m-HfO2 (001) slab in vacuum (P21/c, 8 cation layers), H2O coverage of 2 per 26 Å² on each side by PBEsol on r2SCAN+rVV10 geometries (remark: not checked against measurements) => ΔE vs. bulk m-phase (P21/c) and free H2O at 0 K -29.3 meV per cation
freestanding (110)-oriented ZrO2 thin film 8 cation layers thick, cut from the ferroelectric orthorhombic Pca2_1 phase, polar axis [001], H2O-covered surfaces (3 H2O/37 Å² each) by one-shot HSE06 on r2SCAN+rVV10 orbitals and geometries (remark: not checked against measurements) => ΔE vs. bulk m-phase (P21/c) and free H2O at 0 K -14.7 meV per cation, relative energy of the parent bulk polymorph, referenced to bulk monoclinic P21/c 62.4 meV per cation
m-Hf0.5Zr0.5O2 (001) slab in vacuum (P21/c, 6 cation layers), Hf planes alternating with Zr planes, H2O coverage: 3 per 27 Å² cell on each face by LDA on r2SCAN+rVV10 geometries (remark: not checked against measurements) => ΔE vs. bulk m-phase (P21/c) and free H2O at 0 K -283.6 meV per cation, relative energy of the parent bulk polymorph, referenced to bulk monoclinic P21/c 0.3 meV per cation